- intermetallic TiCuAl (Imma), gallium at the aluminum position, 1/12 substitution: r2SCAN meta-GGA ΔE_sub -0.01 eV
- titanium hafnium niobium oxide TiHf2NbO8 (Cmmm), (010) facet, 10.2-Å-thick slab: DFT (PBEsol) surface energy σ 0.86 J/m2
- NbSi4C5 (P3m1), neutral silicon vacancy (site 4 of 4), 70-atom simulation cell: MS1 density of states within about 0.4 eV of the Fermi energy 0.280 states/eV per atom
- L12 PdCu3, rhenium at the palladium position, 1/8 substitution: DFT (PBEsol) ΔE_sub 2.52 eV
- YSi2 (P6/mmm), Be substituting for Si, 1 in 16: v2-sregTM density of states within about 0.4 eV of the Fermi energy 0.502 states/eV per atom
- titanium boride Ti3B4 (C2/m), gold at the titanium position (7-fold site), 1/15 substitution: SG4 (remark: doubtful: it includes the strain energy of another functional's geometry) ΔE_sub 2.66 eV
- Pb6Se5Te (C2/m): HSE06 hybrid DFT calculated energy gap 0.87 eV
- Cs2TcBr4I2 (I4/mmm), (101) facet, 12.4-Å-thick slab: PET-OMat-S (machine-learned potential) surface energy σ 0.03 J/m2
- Zr5C4N (Immm), (010) facet, 9.3-Å-thick slab: r2SCAN meta-GGA surface energy σ 1.70 J/m2
- indium gallium antimonide In5GaSb6 (C2), (100) facet, 20.5-Å-thick slab: HISS+SOC calculated minimum vertical band gap 0.855 eV
- intermetallic Sc2Pt2Ga, slab model of the (100) surface, slab thickness of about 8 Å, indexed in the ordered cell, Ga atoms nearest the surface replaced with Sn: optB88-vdW density of states within about 0.2 eV of the Fermi energy 0.594 states/eV per atom
- Rh2Au3Zn4 (P-3m1), (10-10) surface, 11.1 Å film: r2SCAN meta-GGA density of states within about 0.2 eV of the Fermi energy 0.369 states/eV per atom